Calculated properties

| formula | case | theory | remark | result |
|---|---|---|---|---|
| (001)-oriented anatase TiO2 after surface hydroxylation (4.7 × 10¹⁴ terminal OH groups/cm²) | surface O atom (bonded to H and Ti; accepting an H bond from O, donating an H bond to O; 0.1 Å below the surface's top heavy atom; O-Ti 1.77 Å; one of 3 alike) | HSE06 ΔSCF on r2SCAN+rVV10 geometries | the real surface's full reconstruction is left out | vacuum-referenced O 1s core-level binding energy calibrated against one experimental peak 536.19 eV; EB(O 1s) − EB(substrate O 1s) 0.44 eV |
| α-cristobalite SiO2(101) slab with single (Q3) silanols at a coverage of 4.9 nm⁻² | surface O atom (bonded to Si, and to Hf of the adsorbate; level with the adsorbate-free surface's top heavy atom) beside the adsorbed product of the step O-Hf(MeCp)2(OMe)* + O3 → O-Hf(MeCp)(OMe)(MeCpO3)* (earlier: Hf(MeCp)2Me(OMe) binds at O-H and loses Me as CH4), coverage = 0.61/nm2 | r2SCAN ΔSCF on r2SCAN+rVV10 geometries | its lab check passed, but had no case like this; the product may have lower forms | O 1s XPS peak position on a binding-energy scale zeroed at the adsorbate-free surface's vacuum level and calibrated with one measured line 536.66 eV; EB(O 1s) − EB(substrate O 1s) -1.31 eV; O 1s BE shift from the substrate line (initial-state part only) -0.59 eV; final-state contribution to the O 1s core-level shift relative to the substrate peak -0.72 eV |
| hydroxylated α-Al2O3(0001), with 15.3 bridging OH per nm² | surface O atom (bonded to 2 Al, and to Al of the adsorbate; accepting an H bond from O; level with the adsorbate-free surface's top heavy atom; one of 2 alike) beside the adsorbed product of the step O-H* + O-AlMe2* → (O)2AlMe* + CH4 (earlier: AlMe3 monomer binds at O-H and loses Me as CH4), coverage 0.73 per nm² | PBEsol ΔSCF on r2SCAN+rVV10 geometries | its lab check passed, but had no case like this; the product may have lower forms | O 1s XPS peak position on a binding-energy scale zeroed at the adsorbate-free surface's vacuum level and calibrated with one measured line 534.04 eV; EB(O 1s) − EB(substrate O 1s) -0.30 eV |
| hydroxylated monoclinic HfO2(-111), with 2.3 terminal OH and 2.3 bridging OH per nm² | surface O atom (bonded to H and 2 Hf, and to Hf of the adsorbate; donating an H bond to O; 0.5 Å below the adsorbate-free surface's top heavy atom) beside intact adsorbed Hf(MeCp)2Me(OMe), coverage 0.76 per nm² | r2SCAN ΔSCF on r2SCAN+rVV10 geometries | its lab check passed, but had no case like this | O 1s XPS peak position on a binding-energy scale zeroed at the adsorbate-free surface's vacuum level and calibrated with one measured line 536.13 eV; EB(O 1s) − EB(substrate O 1s) 0.93 eV; O 1s BE shift from the substrate line (initial-state part only) 0.36 eV; final-state contribution to the O 1s core-level shift relative to the substrate peak 0.57 eV |